Calculated properties

We ran LDA on Ir2AlInO8 (P-1) (remark: doubtful: it includes the strain energy of another functional's geometry) and found that its energy of mixing from IrInO4 and IrAlO4 in the P21/c structure is 31.14 meV/atom.